Formula; Case; Functional; Remark; ¹¹⁵In quadrupole coupling C_Q (eQV_zz/h) [MHz]; EFG asymmetry parameter η
a-InGaZnO4 (cooling rate 270 K/ps); In atom (bonded to 6 O at 2.10 to 2.26 Å), quenched structure 7, no defects; r²SCAN; "such values missed their lab check, which had only other elements; a learned potential made the glass"; 198; 0.61